First-principles data

formula, case, theory, remark, single-point removal energy of neutral SiCl3 with no geometry optimization [eV]
"Si(111), with one H on each top Si atom, then modified (added HCl: 3.5 per nm²)", "recoil ejection of SiCl3 from the surface, kick along the outward normal to the group SiCl3 as a whole, which has 1 Si-Si bond to the surface and whose Si lies 1.10 Å below the highest atom, 1.15 nm² cell at 0 K", RPBE on r2SCAN geometries, the same calculation in r2SCAN missed its lab check on differences between elements' cohesive energies, 2.17